{"formula": "clean TiN(100)", "case": "RuO4 adsorbed on a full inhibitor layer of ethanol (bound by EtOH → C2H5O* + ½ H2; 6.7 per nm²), less one molecule per cell,, 10 Pa gas pressure, 1.78 nm² cell", "xc": "transition-state theory on r2SCAN+rVV10", "remark": "not checked against measurements; with estimated vibrations", "log10 of the equilibrium fractional coverage by the intact molecule, ignoring reactions (250 °C)": 0.0}